crystal & system & theory & remark & log k (base 10, k in s⁻¹) for the surface reaction from the adsorbed state at 250 °C \\
\hline
amorphous HfO$_2$ with 6.7×10¹⁴ OH/cm² & reaction O-H* + Hf(NMe2)4 → O-Hf(NMe2)3* + HNMe2 (Hf(NMe2)4 = tetrakis(dimethylamido)hafnium) at a full inhibitor layer of benzotriazole (bound by benzotriazole + OH* → C6H4N3* + H2O; 4.2 per nm²), 1.19 nm² cell, gas at 10 Pa & transition-state theory on HSE06-D3(BJ)//r2SCAN+rVV10 & not checked against measurements; a higher saddle may lie on the way; a surface atom is drawn up, over an unknown barrier; an unconfirmed saddle; one patch of a glass that a learned potential made; with estimated vibrations & -23.9 \\